Calculations on the strontium lead titanium oxide SrPbTi2O6 [Imm2] (under uniaxial strain of +1.5% in the [001] direction) with DFT (PBE) yield an average electron effective mass of 0.87 mₑ.
Calculations on the potassium scandium zirconium oxide KScZr2O6 [Amm2] with revTPSS yield an average electron effective mass of 1.52 mₑ.
With DFT (PBE), we obtain for the calcium bismuth tin oxide CaBi2SnO6 [R-3] ((0001) in-plane biaxial strain of +1.5%, no out-of-plane cell relaxation) (remark: doubtful) an average electron effective mass of 0.74 mₑ.
With rVV10, we obtain for the cadmium tin oxide CdSnO2 [P4/nmm] (P = 1.5 GPa) an average electron effective mass of 0.60 mₑ.